Simulation summary

Crystal; Case; Method; Remark; Result
O-vacancy defect near the interface of an amorphous HfO2 film on amorphous InGa3Zn2O8; mixed Ga/Zn coordination (2 Ga, 1 Zn), 5.0 Å inside a-InGa3Zn2O8 from interface 1; TASK; "one site in one model; a metastable level in HSE06; the glass itself may hold the carrier; the same calculation in HSE06 missed its lab check"; (+1/0) charge transition level above the VBM of amorphous InGa3Zn2O8 1.74 eV
extra H atom at an interstitial site near the amorphous Al2O3/amorphous InGa3Zn2O8 interface; host a-InGa3Zn2O8, depth from interface 2: 3.0 Å, bonded neighbors: 1 O at q = +1, 1 Ga and 1 In at q = -1; TASK; "one site in one model; a metastable level in HSE06; the glass itself may hold the carrier; not converged with the cell's size; the same calculation in HSE06 missed its lab check"; (0/-1) charge transition level above the VBM of amorphous InGa3Zn2O8 0.00 eV